Computed values

Mg2In2La2PtLi (space group P1, no. 1); GGA-PBEsol (remark: doubtful: the cell and its end members may not have kept one structure); energy of mixing from Mg4La2PtLi and In4La2PtLi in the Amm2 structure: -46.80 meV/atom